{"compound": "the reaction Ir(MeCp)(cod)* + O* → Ir(cod)* + cyclo[C(CH3)CH(O)CHCHCH]* on Ir(100)", "system": "cod: 1,5-cyclooctadiene", "method": "harmonic transition-state theory on RPBE//rev-vdW-DF2", "remark": "the path may rise further; only an estimate, as no saddle converged", "log10 of the forward reaction rate per site in s⁻¹ at unit coverages and 200 °C": 11.1, "log10 of the forward reaction rate per site in s⁻¹ at unit coverages and 300 °C": 11.2, "log10 of the forward reaction rate per site in s⁻¹ at unit coverages and 400 °C": 11.4, "log10 of the site-normalized backward rate constant in s⁻¹ at unit coverages, 300 °C": -9.3}
{"compound": "CHC* → C2* + H* on Rh(100)", "method": "harmonic transition-state theory on rev-vdW-DF2", "remark": "this method missed its lab check on barriers", "200 °C forward rate constant, log10(k/s⁻¹)": -1.5, "300 °C forward rate constant, log10(k/s⁻¹)": 1.1, "400 °C forward rate constant, log10(k/s⁻¹)": 2.9, "log10 of the site-normalized backward rate constant in s⁻¹ at unit coverages, 300 °C": 6.9}
{"compound": "Si₀.₇₅Ge₀.₂₅(110)/SiO₂ heterostructure with the Si₀.₇₅Ge₀.₂₅ epitaxially strained to Si", "system": "Si atom (bonded to 1 O at 1.87 Å and 3 Si at 2.34 to 2.38 Å; 2.5 Å from the defect's centre; 0.8 Å into the Si0.75Ge0.25 from the interface) at interstitial H (charge +1; 1.2 Å into the amorphous SiO2 from the interface) in a stack", "method": "r2SCAN ΔSCF on HSE06 geometries", "remark": "atoms' shifts narrowly missed their lab check; one small model of the interface; the frozen core made Si's shifts 12% too large in test molecules", "Si 2p BE shift vs. the same atom without the defect [eV]": 0.71}
{"compound": "beta-Ga2O3", "space_group": "C2/m", "system": "Fe on Ga's site next to Sn on Ga's site, charge +1, spin 5/2, on the Ga site with 6 O at a mean 2.00 Å and the Ga site with 6 O at a mean 2.00 Å, about C1 symmetry, nucleus: O with 2 Ga at 1.89 to 2.13 Å, 1 Sn at 2.09 Å and 1 Fe at 2.10 Å, 2.1 Å from the atom with the most spin", "method": "HSE", "¹⁷O isotropic hyperfine coupling constant [MHz]": -9.06, "anisotropic ¹⁷O hyperfine coupling constant b (A∥ = a + 2b) [MHz]": -2.64, "nuclear quadrupole coupling constant of ¹⁷O [MHz]": -2.59, "asymmetry parameter η": 0.69, "N↑ − N↓ in the atom's Voronoi cell [electrons]": 0.070, "s-projected spin magnetization within the atom's PAW sphere [electrons]": 0.005}
{"compound": "In-Zn-O in the amorphous phase (In:Zn at. ratio 1:5)", "system": "Zn atom (bonded to 4 O; 2.68 Å from the defect) at interstitial H (charge -1; as a hydroxyl; nearest metals Zn at 2.4 Å, Zn at 2.6 Å, Zn at 2.7 Å, Zn at 2.9 Å and Zn at 3.0 Å)", "method": "LAK on r2SCAN geometries", "remark": "such values missed their lab check; a learned potential made the glass; it may ionize in a larger cell; metals trap two of the electrons, and in HSE06 such forms are almost never as stable as charge +1", "C_Q(⁶⁷Zn) [MHz]": 20.2}
{"compound": "Cu(111) (clean surface)", "system": "Br atom (in BrH2Si; bonded to Si, and to Cu of the surface) of reacted SiH2Br2 (split into BrH2Si (on Cu) and Br (on Cu)), coverage 1.14 per nm²", "method": "r2SCAN+rVV10", "remark": "other products may be lower", "internuclear distance of the bromine-silicon bond [angstrom]": 2.32, "bond length between adsorbate Br and surface Cu [angstrom]": 2.79, "Δz above the uppermost heavy atom of the adsorbate-free surface [angstrom]": 2.8}
{"compound": "upward diffusion of subsurface fluorine at the Si/Ti-terminated (0001) facet of Ti₅Si₃", "system": "the most weakly bound atom of an adsorbed layer of 4.2 F atoms/nm² (2 per cell), with the others left on the surface, from its most stable site 2.15 to 4.3 Å deep to that up to 2.15 Å deep", "method": "r2SCAN+rVV10 + harmonic transition-state theory on rescaled rev-vdW-DF2 geometries and vibrations", "remark": "not checked against measurements; the slab may have a lower magnetic state", "log10 of the rate coefficient in 1/s at 200 °C": -13.4, "log10 of the rate coefficient in 1/s at 300 °C": -8.8, "log10 of the rate coefficient in 1/s at 400 °C": -5.7}
{"compound": "β-Si₃N₄(0001) surface with 6.0 NH₂ groups and 6.0 NH groups per nm²", "system": "etch step (*N)2(*NH)Si(SH) + HF(g) + H2O(g) → (*N)2SiF(SH) + *NH2 + H2O(g) (HF breaking the Si-N back bond (to *NH), with H2O as the proton's relay), 1.50 nm² cell", "method": "HSE06-D3(BJ)//r2SCAN+rVV10", "calculated band gap of the thin slab before the reaction step, including surface states [eV]": 4.36, "position of the slab's highest filled level prior to reaction, with the vacuum level set to zero [eV]": -5.16, "LUMO level of the slab before the etch step (E_vac = 0) [eV]": -0.80}
{"compound": "Co on the Cu site at the CSL interface between Al-terminated θ-CuAl₂(001) and O-terminated α-quartz SiO₂(0001)", "system": "substituting for Cu 2.1 Å from the interface plane, one solute atom per 1.08 nm², matched at 3:5 surface cells, rotated by 15°, SiO2 strained by 3.5% and -0.4%", "method": "r²SCAN", "remark": "not checked against measurements; an idealized interface, with no sites tried inside the SiO2; the partner has distorted", "E_seg vs. substitutional solute in bulk CuAl₂ (E_seg < 0: segregation favored) [eV]": 0.05}
{"compound": "monoclinic ZrO₂ (P21/c) in which aluminum takes 6.25% of the metal sites by successively filling neighboring metal planes normal to the polar phase's c axis and is compensated by vacancies at 1.56% of the oxygen positions", "system": "stress-free, Zr30Al2O63 cell", "method": "r2SCAN+rVV10", "remark": "not checked against measurements", "orientationally averaged ε∞": 4.75}
{"compound": "F-doped Ru(0001)/bilayer graphene coincidence interface", "system": "one solute atom per 0.82 nm², matched at 13:16 surface cells, rotated by 13.9°, graphene strained by -1% and -1%", "method": "RPBE+D4", "remark": "not checked against measurements; an idealized interface, with no sites tried inside the graphene; its dispersion energy is unsure; its electronic state is unsure", "E_seg,min (from a bulk Ru substitutional site, negative if bound) [eV]": -3.31}
{"compound": "Cu₃Al", "space_group": "Pmmn, #59", "system": "freestanding [010]-oriented nanowire, 0.6 nm in diameter,, with the a axis shorter than b, 12 atoms per repeat, as Al3Cu9", "method": "RPBE on rescaled r2SCAN geometries", "remark": "this method missed its lab check on elements' work functions; partly reconstructed from the ideal cut", "work function [eV]": 4.10}
{"compound": "amorphous In-Ga-Zn oxide (In:Ga:Zn = 2:1:2)", "system": "O atom (of a hydroxyl; neighbours Zn at 2.07 Å (which has 4 O), In at 2.13 Å (6 O), In at 2.19 Å (5 O); H at 0.998 Å; 1.0 Å from the defect) at interstitial H (charge +1; as a hydroxyl; nearest metals Zn at 2.4 Å, Zn at 2.4 Å, In at 2.5 Å, In at 2.6 Å and Ga at 2.7 Å)", "method": "r2SCAN with half a core hole", "remark": "such values missed their lab check; a learned potential made the glass", "O K-edge NEXAFS onset shift referenced to the same atom without the defect [eV]": 2.30, "change in oxygen K-edge X-ray absorption centroid energy from that of the same atom without the defect [eV]": 1.84}
{"compound": "ordered Hf₀.₅Zr₀.₅O₂", "space_group": "Pc, #7", "system": "F(O)-Mg(Hf), polar orthorhombic phase, Hf and Zr in alternate (001) planes, charge 0, spin 1/2, on the O site with 1 Hf and 2 Zr at a mean 2.11 Å, about C1 symmetry, nucleus: Hf with 7 O at 2.02 to 2.26 Å, 2.26 Å from the atom with the most spin", "method": "PBEsol on HSE06 geometries", "remark": "this charge is never the stable one", "N↑ − N↓ in the atom's Voronoi cell [electrons]": -0.009}
{"compound": "interstitial O near the interfaces of HfO₂ on an interfacial SiO₂ layer on Si(110)", "system": "4.1 Å into the amorphous HfO2 from interface 3, the second interface of SiO2 with HfO2, bonded to 2 Hf + 1 O at charge 0, bonded to 3 Hf at charge -2, Fermi level at the VBM of Si, against O2 molecules", "method": "HSE", "remark": "one site in one model; the defect moves or rebonds away from this site; its depth differs with its charge; not checked against measurements", "ΔEf, charge state -2 [eV]": -2.28}
{"compound": "MoO(NH₂)Cl₃ + NH₃ → MoO(NH₂)₂Cl₂ + HCl (gas-phase protonolysis)", "method": "collision-limit rate theory on ωB97M-V//ωB97X-D3(BJ)", "remark": "this method missed its lab check on rates; no saddle was found, and the real rate may be far lower; a second search found a slower path, over a saddle", "common logarithm of an upper bound on the high-pressure-limit reaction probability per collision at 100 °C": -2.9, "common logarithm of an upper bound on the high-pressure-limit reaction probability per collision at 200 °C": -2.5, "common logarithm of an upper bound on the high-pressure-limit reaction probability per collision at 300 °C": -2.2, "common logarithm of an upper bound on the high-pressure-limit reaction probability per collision at 400 °C": -2.0}
{"compound": "In-Zn-O in the amorphous phase (In:Zn at. ratio 1:3)", "system": "In atom (with a share of the trapped electrons; neighbours O at 2.20, 2.28, 2.29 and 2.31 Å; nearest metal Zn at 2.73 Å; 1.7 Å from the defect) at an O vacancy with one H 3.4 Å away (charge -1; as H on metal; the missing O was bonded to 3 In and 1 Zn; the metals nearest to the vacant site are In at 1.7 Å, Zn at 2.0 Å, Zn at 2.2 Å, Zn at 2.7 Å and Zn at 3.0 Å)", "method": "HSE06 ΔSCF on r2SCAN geometries", "remark": "not checked against measurements; a learned potential made the glass; it may ionize in a larger cell; metals trap two of the electrons, and in HSE06 such forms are almost never as stable as charge +1; without the cell's charged background, about 0.2 eV higher per unit of positive charge", "In 3d XPS binding energy shift vs. the mean over In atoms in the defect-free film [eV]": -0.38}
{"compound": "O vacancy close to the o-HfO₂(100)/a-SiO₂ heterointerface", "system": "0.7 Å into the orthorhombic HfO2 from interface 1, total charge +2, reaction: H in the O vacancy + H on a nearby anion → the vacancy + H2", "method": "r2SCAN + harmonic transition-state theory", "remark": "one path at one site in one model; only H's modes are counted; no tunnelling; not checked against measurements", "ratio of forward rate constants for H and D, kf(H)/kf(D), at 125 °C": 3.1, "ratio of forward rate constants for H and D, kf(H)/kf(D), at 400 °C": 2.2, "deuterium kinetic isotope effect (kH/kD) for the backward reaction at 125 °C": 2.4, "deuterium kinetic isotope effect (kH/kD) for the backward reaction at 400 °C": 2.0}
{"compound": "gaseous MoCp(CO)2", "system": "name: dicarbonyl(cyclopentadienyl)molybdenum", "method": "binary-encounter-Bethe (BEB) theory on G0W0 levels//ωB97X-D3(BJ)", "remark": "not checked against measurements", "Maxwellian electron-impact ionization rate coefficient at Te = 2 eV [m³/s]": 1.7e-15, "Maxwellian electron-impact ionization rate coefficient at Te = 3 eV [m³/s]": 9.1e-15, "Maxwellian electron-impact ionization rate coefficient at Te = 5 eV [m³/s]": 4.4e-14, "Maxwellian electron-impact ionization rate coefficient at Te = 10 eV [m³/s]": 1.9e-13}
{"compound": "sinoite (Si₂N₂O)", "system": "B(Si)-C(N), charge 0, atom: B with 1 O at 1.51 Å, 2 N at 1.56 to 1.57 Å and 1 C at 1.62 Å, part of the defect", "method": "r2SCAN ΔSCF", "remark": "such values missed their lab check, which had only other elements", "B 1s core-level shift with respect to B_Si in the -1 charge state [eV]": 0.12, "initial-state B 1s binding-energy shift with respect to the B_Si defect with charge -1 [eV]": 0.30, "final-state contribution to the B 1s core-level shift relative to B on the Si site in charge state -1 [eV]": -0.18}
{"compound": "Cl-covered Ge(001)-2×1", "system": "neutral Se atom on Ge's site, 1.28 nm² cell", "method": "r2SCAN+rVV10", "remark": "this method missed its lab check; includes a rearrangement of the surface; other bonds change too", "E_seg(9→1), top layer, negative = favourable [eV]": -1.22}
{"compound": "α-quartz SiO₂", "system": "Sn(Si)-Kᵢ, in its lowest form at each charge", "method": "HSE", "remark": "depends on the cell's size; not checked against measurements", "lowest diagonal component of the elastic dipole tensor in its principal axes, for charge state +1 and a Fermi level at the valence band edge (positive if it swells the crystal) [eV]": 2.8, "middle eigenvalue of the elastic dipole tensor, charge state +1, EF at the valence band maximum (positive for lattice expansion) [eV]": 6.2, "highest elastic dipole principal value for the defect with charge +1, Fermi level at the top of the valence band (expansion positive) [eV]": 14.9}
{"compound": "ZrSiO₄", "space_group": "I4₁/amd, #141", "system": "N(O)-P(Si), charge +1, spin 1/2, about Cs symmetry, nucleus: Zr with 7 O at 2.12 to 2.42 Å and 1 N at 2.33 Å, 2.33 Å from the atom with the most spin", "method": "r2SCAN on HSE06 geometries", "remark": "the isotropic part lacks core polarization; in a test radical the isotropic part was over 25% off the all-electron value", "b(⁹¹Zr) (axial hf coupling, A∥ = a + 2b) [MHz]": 0.47}
{"compound": "In-Zn-O in the amorphous phase (In:Zn at. ratio 2:1)", "system": "H atom (neighbours In at 1.83 Å (which has 4 O), In at 1.91 Å (5 O); nearest O at 2.88 and 2.95 Å) at an O vacancy holding one H (charge -1; as H on metal; the missing O was bonded to 3 In; nearest metals In at 1.8 Å, In at 2.0 Å, In at 3.0 Å, In at 3.5 Å and Zn at 3.5 Å)", "method": "LAK on r2SCAN geometries", "remark": "such values missed their lab check, which had only other elements; a learned potential made the glass; it may ionize in a larger cell; metals trap two of the electrons, and in HSE06 such forms are almost never as stable as charge +1; includes a lasting rearrangement of the glass", "²H quadrupole coupling constant C_Q [MHz]": 0.080, "electric field gradient asymmetry parameter": 0.04}
{"compound": "a shorted capacitor of wurtzite Ga0.67Sc0.33N (0001) between Rh(111) electrodes", "system": "8 cation planes thick, ordered alloy with zigzag chains of the rarer cation, fcc Rh strained to fit the film, abrupt single-domain model", "method": "LDA on r2SCAN+rVV10 geometries", "remark": "the same calculation in HSE06 missed its lab check", "EC − EF at the interface that the polarisation points away from [eV]": 1.65, "φBn at the interface where P points from the film into the electrode [eV]": 1.93, "Φp (P pointing away from the interface) [eV]": 1.45, "p-type Schottky barrier with polarisation pointing towards the interface [eV]": 1.18}
{"compound": "unsaturated Ga bond with As_2O back-bonds near the interface of Al₂O₃ on cation-terminated In₀.₅Ga₀.₅As(001)", "system": "0.5 Å into the In0.5Ga0.5As from interface 2, the lower cation-terminated (001) face of In0.5Ga0.5As against Al2O3, total charge 0, reaction: Ga-H + NH3 → Ga-NH2 + H2", "method": "r2SCAN+rVV10", "remark": "one path at one site in one model; not checked against measurements", "forward reaction barrier [eV]": 1.42, "activation energy of the reverse reaction [eV]": 1.21, "energy change of the reaction (products minus reactants) [eV]": 0.22}
{"compound": "Ga-Zn-O in the amorphous phase (Ga:Zn at. ratio 1:1)", "system": "H atom (of a hydroxyl; nearest O at 0.986 and 1.75 Å; its O has Ga at 1.86 Å (which has 4 O), Zn at 1.97 Å (4 O)) at interstitial H (charge +1; as a hydroxyl; nearest metals Ga at 2.4 Å, Zn at 2.4 Å, Ga at 2.7 Å, Ga at 2.7 Å and Zn at 2.9 Å)", "method": "r²SCAN", "remark": "such values missed their lab check, which had only other elements; a learned potential made the glass; includes a lasting rearrangement of the glass", "²H quadrupole coupling constant C_Q [MHz]": 0.227, "electric field gradient asymmetry parameter": 0.11}
{"compound": "reaction Ni(iPr-dad)2(g) + Al(CH3)3(g) → NiAl(s) + 4 CH3CH(CH3)NCH2(g) + 2/3 CH3CCH(g) + 1/2 C2H4(g) + 1/6 H2(g)", "system": "iPr-dad: 1,4-diisopropyl-1,4-diazabutadiene", "method": "r2SCAN+rVV10//rev-vdW-DF2", "remark": "this method missed its lab check, putting depositions too far uphill", "reaction energy (electronic) [eV]": 2.29, "Gibbs reaction energy at 200 °C, all gases at 1 bar each [eV]": -0.56, "Gibbs reaction energy at 300 °C, all gases at 1 bar each [eV]": -1.11, "Gibbs reaction energy at 400 °C, all gases at 1 bar each [eV]": -1.65}
{"compound": "Si–Si bond cleavage in the silicon cluster model SiH₂(OH)-SiH₃ by HF₂⁻ in the presence of NH₄⁺ in aqueous solution", "system": "3 further explicit waters, etchant at 1 mol/L, its parts already together, associative path", "method": "ωB97M-V/SMD//B3LYP-D4", "remark": "this method missed its lab check; rough, as its top isn't a saddle", "gas-phase electronic contribution to the activation free energy at 25 °C [kJ mol⁻¹]": 45.7, "continuum solvation correction ΔΔG_solv to the free-energy barrier at 25 °C [kJ mol⁻¹]": -21.1, "ΔZPVE term in ΔG‡ (25 °C) [kJ mol⁻¹]": 1.4, "thermal enthalpy contribution to the Gibbs free energy of activation at 25 °C [kJ mol⁻¹]": 1.8, "entropy correction (-TΔS) to the Gibbs activation energy at 25 °C [kJ mol⁻¹]": 44.9}
{"compound": "the gas-phase reaction Hf(CH3O)(MeCp)2(CH3) + cyclo[OSiH2OSiH2OSiH2] → Hf(OSiH2OSiH2OSiH2OCH3)(MeCp)2(CH3)", "system": "second reactant: a molecular model of a siloxane ring of three Si; surface modeled: silica", "method": "ωB97X-D3(BJ)", "R_Hf–O (reacting bond in reactant 1) [angstrom]": 1.95, "Hf–O Mayer bond order in the first reactant (reacting bond)": 1.03, "Hf partial charge in the first reactant (Hirshfeld scheme) [e]": 0.56, "Si–O bond length (reacting bond, second reactant) [angstrom]": 1.64, "Mayer's bond order for the reacting silicon-oxygen bond in the second-listed reactant": 1.11, "q_Hirshfeld(Si) at the reaction site in reactant 2 [e]": 0.51}
{"compound": "regular Ge-Ge bond with an added H atom near the GeO₂/Ge(001) interface", "system": "1.1 Å into the Ge from interface 1", "method": "HSE", "remark": "one site in one model; the passivant doesn't stay bonded at the defect; the defect moves or rebonds away from this site", "spin-only total magnetic moment of the supercell, charge state -1 [μ_B]": 0.00, "nearest-neighbor distance of the H atom, to O, charge state -1 [angstrom]": 0.970, "IAO partial charge on H (charge state -1) [e]": 0.37}
{"compound": "C", "space_group": "Fd3̄m, #227", "system": "Ge(C)-Cᵢ, charge +1, spin 1/2, about C1 symmetry, nucleus: C with 3 C at 1.30 to 1.39 Å, part of the defect, 1.3 Å from the atom with the most spin", "method": "HSE", "¹³C Fermi contact term a [MHz]": -6.83, "¹³C anisotropic hyperfine parameter b (A∥ = a + 2b) [MHz]": 13.0, "N↑ − N↓ in the atom's Voronoi cell [electrons]": 0.110, "s-projected spin magnetization within the atom's PAW sphere [electrons]": 0.001, "p-orbital spin population in the atom's PAW sphere [electrons]": 0.062}